BiSnAu (Cm) by PET-OMat-S (machine-learned potential) (remark: doubtful) => shear modulus (Hill average) 9.61 GPa, Young's modulus (Hill average) 27.57 GPa, Poisson's ratio (Hill average) 0.435, longitudinal speed of sound in a polycrystal 2.829 km/s, transverse speed of sound in a polycrystal 0.960 km/s, elastic Debye temperature 107.2 K
Sn2NiCo4Au (Amm2) by SevenNet-0 (machine-learned potential) => shear modulus (Hill average) 28.74 GPa, Young's modulus (Hill average) 79.88 GPa, Poisson's ratio (Hill average) 0.389, longitudinal speed of sound in a polycrystal 3.868 km/s, transverse speed of sound in a polycrystal 1.646 km/s, elastic Debye temperature 228.4 K
Ni2CuSn4 (R-3m) by PET-OMat-S (machine-learned potential) => shear modulus (Hill average) 38.17 GPa, Young's modulus (Hill average) 99.81 GPa, elastic constant C11 130.4 GPa, elastic constant C12 66.35 GPa, elastic constant C13 59.41 GPa, elastic constant C33 145.9 GPa
Sn5GePb4 (Cm) by MACE-MPA-0 (machine-learned potential) => shear modulus (Hill average) 8.67 GPa, Young's modulus (Hill average) 23.67 GPa, Poisson's ratio (Hill average) 0.366, longitudinal speed of sound in a polycrystal 2.473 km/s, transverse speed of sound in a polycrystal 1.137 km/s, elastic Debye temperature 114.4 K
InCuSbSe4 (Imma) by SevenNet-0 (machine-learned potential) => shear modulus (Hill average) 7.25 GPa, Young's modulus (Hill average) 20.77 GPa, Poisson's ratio (Hill average) 0.432, longitudinal speed of sound in a polycrystal 3.263 km/s, transverse speed of sound in a polycrystal 1.125 km/s, elastic Debye temperature 129.3 K
Pu2O2Se (P-3m1) by MACE-MPA-0 (machine-learned potential) => shear modulus (Hill average) 51.85 GPa, Young's modulus (Hill average) 133.7 GPa, elastic constant C11 160.1 GPa, elastic constant C12 78.87 GPa, elastic constant C13 70.26 GPa, elastic constant C33 192.0 GPa
AgZnNbO4 (C2), C2 order by MACE-MPA-0 (machine-learned potential) => shear modulus (Hill average) 31.58 GPa, Young's modulus (Hill average) 83.56 GPa, highest zone-centre vibration of the computed cell 772.2 cm⁻¹, energy relative to the I-4 order 24.44 meV/atom, Poisson's ratio (Hill average) 0.323, longitudinal speed of sound in a polycrystal 4.564 km/s
V3ZrHf2N6 (P-62m) by PET-OMat-S (machine-learned potential) => shear modulus (Hill average) 192.2 GPa, Young's modulus (Hill average) 469.4 GPa, elastic constant C11 535.6 GPa, elastic constant C12 124.3 GPa, elastic constant C13 132.3 GPa, elastic constant C33 690.4 GPa
Ir3PdNi4 (Pmm2) by PET-OMat-S (machine-learned potential) => shear modulus (Hill average) 103.1 GPa, Young's modulus (Hill average) 269.0 GPa, Poisson's ratio (Hill average) 0.305, longitudinal speed of sound in a polycrystal 4.990 km/s, transverse speed of sound in a polycrystal 2.643 km/s, elastic Debye temperature 374.9 K
Ni3CuAl6 (P3m1) by EAM (force field) => shear modulus (Hill average) 12.22 GPa, Young's modulus (Hill average) 35.01 GPa, elastic constant C11 104.6 GPa, elastic constant C12 95.65 GPa, elastic constant C13 62.55 GPa, elastic constant C33 126.1 GPa
Pt2TiW (Cmmm) by SevenNet-l3i5 (machine-learned potential) => shear modulus (Hill average) 80.30 GPa, Young's modulus (Hill average) 218.4 GPa, Poisson's ratio (Hill average) 0.360, longitudinal speed of sound in a polycrystal 4.686 km/s, transverse speed of sound in a polycrystal 2.191 km/s, elastic Debye temperature 294.9 K
CuPd4CoW2 (P4/mmm) by SevenNet-0 (machine-learned potential) => shear modulus (Hill average) 66.63 GPa, Young's modulus (Hill average) 182.0 GPa, elastic constant C11 271.9 GPa, elastic constant C12 231.7 GPa, elastic constant C13 167.3 GPa, elastic constant C33 352.3 GPa